ordered Rb0.5K0.5BiO3 [R-3]; r2SCAN; cell volume per atom 18 Å³ per atom
YBiO3 [R-3]; r²SCAN+D4; cell volume per atom 17 Å³ per atom